Calculated properties

Within DFT-HSE06, polar orthorhombic (Pca21) HfO$_2$ with Nb on 6.25% of the cation sites and N on 3.12% of the anion sites (cell and ions relaxed to zero stress, single Hf$_{30}$Nb$_2$O$_{62}$N$_2$ SQS cell) (remark: not checked against measurements) is found to have a Hill-averaged bulk modulus of 214 GPa and a Hill average of the shear modulus, μ$_H$ of 117 GPa.
a pair of neutral Ir and Bi atoms in vacuum (pair energy minus the sum of the isolated-atom energies, lowest state found) was studied in scalar-relativistic Hartree-Fock (remark: not checked against measurements), where its V(r = 1 Å) equals 393.1 eV and its V(r = 1.1 Å) equals 254.3 eV.
The reaction Si-Si + HCl → Si-Cl + H-Si of one molecule with one Si-Si bond in amorphous SiC:H with a hydrogen content of 42 at.% (simulation cell Si$_{40}$C$_{44}$H$_{60}$) (at one 2.49 Å bond picked for a low product, with the attacked Si bonded to 1 H, 2 C and 1 Si, and the leaving Si to 3 C and 1 Si at angles of 98°, 107° and 135° to the bond) was studied in rev-vdW-DF2 on r2SCAN+rVV10 geometries (remark: the same calculation in r2SCAN+rVV10 missed its lab check on reaction energies; the glass is a bond-switching model), where its energy change on reaction, starting from the free gas and the gas-free glass (negative when favoured) equals -0.72 eV.
an interlayer of chlorine (7 atoms/nm²) sandwiched between two (0001) surfaces of C40-type VSi$_2$ (layers listed bottom to top, close-packed directions aligned) was studied in PBEsol + Landauer transport (remark: the same calculation in r2SCAN missed its lab check on sharp joins of pure metals; an idealized interface; its magnetic state is unsure), where its resistance-area product equals 9.90 fΩ m², its mean electron reflection probability equals 81.3 % and its Landauer conductance divided by cross-sectional area equals 0.08206 ×10¹⁵ S/m².
Within RPBE//rev-vdW-DF2, the CH$_3$C(C)CHC/Ru(0001) adsorption system (remark: the same calculation in rev-vdW-DF2 missed its lab check) is found to have a ΔE$_{form}$ (ref. CH$_4$(g) and H$_2$(g)) of 5.48 eV.
Nb (niobium metal) (space group Im$\bar{3}$m) (under [110] uniaxial tensile stress) was studied in DFT-r2SCAN (remark: the structure may change to another form before the highest stress; past the first instability in r2SCAN), where its effective elastic modulus of the slowest sound wave at tensile strain ε = 15% equals -3.8 GPa, its effective elastic modulus of the slowest sound wave at tensile strain ε = 17.5% equals -6.4 GPa and its effective elastic modulus of the slowest sound wave at tensile strain ε = 30% equals -2.9 GPa.
Within DFT-r2SCAN, an O atom (bonded to 3 Ga; 3.08 Å from the defect) at interstitial H (charge -1; as H on metal; nearest metals Ga at 1.6 Å, Ga at 2.4 Å, Ga at 2.9 Å, Ga at 3.0 Å and Zn at 3.1 Å) in amorphous gallium zinc oxide with an atomic Ga:Zn ratio of 5:1 (remark: such values missed their lab check; a learned potential made the glass; usually not the lowest form at this charge) is found to have a NQCC C_Q for ¹⁷O of 3.50 MHz and an EFG tensor asymmetry of 0.29.
Within PBEsol on r2SCAN+rVV10 geometries, a freestanding (101)-oriented tetragonal HfO$_2$ (P42/nmc) thin film with a thickness of 3 cation layers (indices for (a, b, c) = (3.6, 3.6, 5.2) Å, 4 H$_2$O(ads) per 45 Å² on each side) (remark: not checked against measurements; it may have no barrier to the lower form; sensitive to the arrangement of H; only metastable) is found to have an absolute vacuum-level difference between the two surfaces of 0.00 eV.
Within DFT-PBEsol, antisite disorder in NiAl (space group Pm-3m) (long-range order parameter 0.51, where 1 is ordered and 0 random) (remark: a cell changed shape, which a film might not allow) is found to have a g(E$_F$), electronic density of states per atom at the Fermi level of 0.44 states/(eV atom) and a ΔE per atom with respect to the ideal crystal of 0.226 eV atom⁻¹.
An O atom (bonded to 2 Si at 1.64 to 1.65 Å with an angle of 130°; 2.8 Å from the defect's centre; 0.8 Å into the amorphous SiO2 from the interface at the Si face (0001) of 4H-SiC) at a C dangling bond (backed by three C, a C on a Si site of the top layer) with added OH (charge 0; 0.2 Å into the amorphous SiO2 from the interface at the Si face (0001) of 4H-SiC) in a stack of polar-face SiO$_2$/4H-SiC interface model 4 was studied in HSE06 ΔSCF (remark: atoms' shifts narrowly missed their lab check; one small model of the interface), where its O 1s core-level shift with respect to the mean binding energy in the interior of a-SiO$_2$ without the defect equals -0.73 eV.
the gas-phase dissociation SiHEt → SiH + C2H5 was studied in ωB97M-V//ωB97X-D3(BJ) (remark: not checked against measurements), where its bond dissociation energy (BDE) at 0 K equals 3.00 eV.
single palladium atom on free-standing graphene with a triple vacancy was studied in RPBE on r2SCAN+rVV10 geometries (remark: the same calculation in r2SCAN+rVV10 missed its lab check), where its depth of the deepest binding site below the free-atom energy (positive if bound) equals 4.40 eV and its energy at the global minimum site vs. adatom on the pristine sheet equals -3.75 eV.
Within B3LYP-D4/C-PCM with no outer waters, aqueous [Ru(C2H3N3)(H2O)5]²⁺ (octahedral, singlet, ligand bound by 1 ring N, protonated at ring N; ligand, in any protonation state: 1,2,4-triazole) is found to have an O–H bond length of the H with the most positive partial charge of 0.972 Å, a zero-point energy (ZPE) of 496.1 kJ/mol and a coordination number of Ru of 6.
the aqueous Ge(SiH$_3$)(OH)$_2$-SiH$_3$ + HF reaction (Ge–Si cleavage, SiGe cluster model) (microsolvated by 3 extra waters, 1 mol/L etchant, direct reaction without forming an adduct, not the most favorable path found) was studied in ωB97M-V/SMD//B3LYP-D4 (remark: this method missed its lab check; ωB97M-V's barriers for Ge and SiGe are far above those from measured etch rates), where its effective activation Gibbs energy at 25 °C (maximum rise above the lowest preceding minimum, reactants included) equals 149.5 kJ/mol.
Within transition-state theory on r2SCAN+rVV10 (no better than guessing on published processes), the initial uptake of (cyclopentadienyl)tris(dimethylamido)hafnium with no inhibitor on (100)-oriented Cu$_2$O carrying 5.6 OH/nm² in bridge sites (simulating copper's native oxide) relative to an amorphous SiO$_2$ substrate carrying 4.1 OH/nm² (partial pressure of the precursor: 10 Pa) (remark: this method missed its lab check on sticking probabilities; first steps on ideal surfaces, not a film's selectivity; one patch of a glass that a learned potential made; the slab has a lower form; this approach missed its lab check on selectivity) is found to have a lg of the uptake rate on surface-oxidised Cu relative to that on SiO$_2$, at 150 °C of 0.0, a lg of the uptake rate on surface-oxidised Cu relative to that on SiO$_2$, at 250 °C of 0.0 and a lg of the uptake rate on surface-oxidised Cu relative to that on SiO$_2$, at 350 °C of -0.1.
Within rev-vdW-DF2, the surface reaction Mo(CO)$_2$_ads → Mo(CO)_ads + CO_ads over Mo(321) (remark: the saddle has no imaginary mode on a rigid slab) is found to have a breaking Mo-C bond distance at the TS of 2.92 Å, a transition-state net Bader charge of the adsorbate of -2.00 e and a change in forward activation energy on including zero-point energy of 0.00 eV.
Within r2SCAN on r2SCAN+rVV10 geometries, the adsorbed product of the step O-H* + MoF6 → O-MoF5* + HF on hydroxylated α-Al$_2$O$_3$(0001) termination with 15.3 μ-OH/nm² (surface coverage 0.73 nm⁻²) (remark: the product may have lower forms) is found to have an adsorbate-induced vacuum level shift relative to the adsorbate-free surface of 1.43 eV.
Within CCSD(T)//PBE0-D3(BJ), the gas-phase reaction SiI3OCH3 → SiIOCH3 + I2 (remark: the same calculation in ωB97M-V missed its lab check on main-group barriers) is found to have a transition-state enthalpy relative to reactants at 298 K, one step of 305.8 kJ/mol.
Within DFT (LDA), rutile TiO2 with 2 Al for Ti and 1 O vacancy in 8 formula units (lowest arrangement found, (001) film at 0% biaxial strain, space group Cm, the ideal rutile cell's axes a ≤ b, single domain at 0 K and fixed strain) (remark: the same calculation in r2SCAN+rVV10 missed its lab check; undoped rutile TiO2 comes out much too soft) is found to have an average static dielectric constant of 43.2, an out-of-plane ε(0) of 67.0, a static relative permittivity along the a axis of 31.3, a static dielectric constant along b of 31.3 and a static permittivity parallel to the c axis of 67.0.
A substitutional Na dopant in cubic diamond (carbon) (most stable geometry for each charge state) was studied in DFT-HSE06 (remark: the spin is unsure), where its Fermi level above E$_V$ at which the stable charge state changes between 0 and -1, for a hydrostatic volume change of -1.5% equals 3.323 eV, its Fermi level above E$_V$ at which the stable charge state changes between 0 and -1, for a hydrostatic volume change of +1.5% equals 3.303 eV, its charge transition level ε(0/-1) relative to the VBM at -2% biaxial strain in the (001) plane, most favorable defect orientation equals 3.142 eV, its charge transition level ε(0/-1) relative to the VBM at +2% biaxial strain in the (001) plane, most favorable defect orientation equals 2.979 eV, its Fermi level above E$_V$ at which the stable charge state changes between 0 and -1, for the lowest-energy defect orientation at -1% strain under uniaxial stress along [110] equals 3.266 eV and its Fermi level above E$_V$ at which the stable charge state changes between 0 and -1, for the lowest-energy defect orientation at +1% strain under uniaxial stress along [110] equals 3.239 eV.
Rh (rhodium metal) (space group Fm$\bar{3}$m) (under uniaxial compression along [111], all other stress components relaxed) was studied in DFT-r2SCAN (remark: run without spin, though a magnetic state lies lower at the highest stress; past the first instability in r2SCAN), where its ε$_{trans}$ (⊥ load, ⊥ [1$\bar{1}$0]) at ε$_{axial}$ = −17% equals 9.7 % and its ε$_{trans}$ (⊥ load, ⊥ [1$\bar{1}$0]) at ε$_{axial}$ = −18% equals 11.9 %.
an antiparallel SnSe$_2$ homobilayer with the stacking sequence AbC AcB (compressed along the stacking direction at 4 GPa, stacking written bottom first, anions in caps) was studied in DFT (LDA) (remark: not checked against measurements), where its computed band gap equals 0.39 eV.
Within DFT-PBEsol, ScPtGa (space group Pnma) (relaxed using the r2SCAN functional, b the shortest axis and c the longest) is found to have an a-axis ρ₀λ figure of merit in the constant-mean-free-path approximation of 9.47 ×10⁻¹⁶ Ω m², a ρ₀λ product along b (constant mean free path approximation) of 13.1 ×10⁻¹⁶ Ω m², a resistivity–mean free path product for transport along c, constant-λ approximation of 23.3 ×10⁻¹⁶ Ω m² and a resistivity-mean free path product ρλ in the constant-λ approximation (from the orientationally averaged conductivity) of 13.4 ×10⁻¹⁶ Ω m².
a pair of neutral Zn and Cs atoms in vacuum (lowest electronic state found, unrestricted calculation) was studied in scalar-relativistic r2SCAN, where its ⟨S**2⟩ at r = 1.3 Å equals 0.77, its ⟨S**2⟩ at r = 1.4 Å equals 0.77, its ⟨S**2⟩ at r = 1.5 Å equals 0.76, its ⟨S**2⟩ at r = 1.6 Å equals 0.76, its ⟨S**2⟩ at r = 1.8 Å equals 0.76 and its ⟨S**2⟩ at r = 2 Å equals 0.76.